Calculations on Ge on Si's site next to interstitial O in β-Si3N4 in P63/m (charge -1, spin 1/2, about C1 symmetry, nucleus: Si with 1 O at 1.76 Å and 4 N at 1.77 to 1.90 Å, 1.76 Å from the atom with the most spin) with HSE06 (remark: this charge is never the stable one; the isotropic part lacks core polarization) yield a ²⁹Si HFC A$_{xx}$ (principal value of smallest magnitude) of 28.0 MHz, an intermediate-magnitude principal value of the ²⁹Si hyperfine tensor of 29.5 MHz and a ²⁹Si A-tensor eigenvalue of greatest magnitude of 29.9 MHz. Calculations on the silicon self-interstitial (Si$_\text{i}$) in diamond cubic silicon in Fd$\bar{3}$m (charge -1, spin 1/2, about C2v symmetry, nucleus: Si with 4 Si at 2.35 to 2.37 Å, 5.25 Å from the atom with the most spin, mean of 4 alike) with HSE06 (remark: probably depends on the cell's size; sensitive to the k-mesh; rough, as it's sensitive to the k-mesh; the isotropic part lacks core polarization) yield a ²⁹Si HFC A$_{xx}$ (principal value of smallest magnitude) of -3.55 MHz, an intermediate-magnitude principal value of the ²⁹Si hyperfine tensor of -3.92 MHz and a ²⁹Si A-tensor eigenvalue of greatest magnitude of -8.19 MHz. Calculations on germanium at the hafnium position (Ge$_\text{Hf}$) in zircon-type hafnium silicate (charge -1, spin 1/2, about C2v symmetry, nucleus: Si with 4 O at 1.62 to 1.63 Å, 3.7 Å from the atom with the most spin, mean of 2 alike) with HSE06 (remark: this charge is never the stable one; the isotropic part lacks core polarization) yield a ²⁹Si HFC A$_{xx}$ (principal value of smallest magnitude) of -11.5 MHz, an intermediate-magnitude principal value of the ²⁹Si hyperfine tensor of -11.6 MHz and a ²⁹Si A-tensor eigenvalue of greatest magnitude of -16.2 MHz. With HSE06, we obtain for a complex of lithium at the zinc position and silicon at the gallium position (Li$_\text{Zn}$–Si$_\text{Ga}$) in IGZO (InGaZnO$_{4}$) in P2/m (Ga and Zn ordered in rows, charge +1, spin 1/2, about C1 symmetry, nucleus: Si with 4 O at 1.64 to 1.68 Å, part of the defect, 5.08 Å from the atom with the most spin) (remark: the isotropic part lacks core polarization) a ²⁹Si HFC A$_{xx}$ (principal value of smallest magnitude) of 0.11 MHz, an intermediate-magnitude principal value of the ²⁹Si hyperfine tensor of -0.16 MHz and a ²⁹Si A-tensor eigenvalue of greatest magnitude of 0.16 MHz.